DFT results

Li8SnSi (P4/m) by PBEsol => calculated band gap 0.00 eV
V₂O₃F (Pc) by r2SCAN+U => largest atomic moment 1.36 μB, magnetisation 0.56 T, lead of parallel spins over the best other order 15 meV per magnetic atom
Co2PdS3 (P42/mmc) by r2SCAN+rVV10 fit to orders, Monte Carlo => Néel temperature by the fit to orders 287 K
SrPbZr2S6 (Pmc21) by PBEsol, fully quasi-harmonic => mean linear thermal expansion at 300 K in the full quasi-harmonic approximation by PBEsol 13.7 10⁻⁶/K
BaP₂N₄ (I4̄m2) by r2SCAN => net moment 0.00 μB per atom
BSF (R3m) by rev-vdW-DF2 => net moment 0.00 μB per atom
Ru2B3 (P63/mmc) by PBE => bulk modulus 303 GPa
CuCrO(PO4) (C2/c) by a test of r2SCAN's magnetic order (no splitting calculated) => mean altermagnetic splitting in HSE06 0.000 eV
TlMnZrF₇ (Cmcm) by r2SCAN+U (remark: the magnetic order is undecided) => net moment 0.50 μB per atom
V₃AuC (Cmcm) by r2SCAN => density 9.44 g/cm³, cohesive energy 5.32 eV/atom, states at Fermi level 0.78 per eV per atom
Tl₅O₄F₂ (C2/m) by r2SCAN+rVV10 => net moment 0.00 μB per atom
Au₂InSn₃ (Pn3̄m) by r2SCAN => net moment 0.00 μB per atom
Te₃O₈ (C2) by r2SCAN+rVV10 => volume 13.1 Å³ per atom
Rb2AuRhBr6 (Fm-3m) by HSEsol => energy of formation -0.99 eV per atom
CoTeO₃ (Pnma) by r2SCAN+U+rVV10 => energy of formation -1.21 eV per atom
GeAs₂Te₄ (R3̄m) by r2SCAN+rVV10 => calculated least direct gap 0.33 eV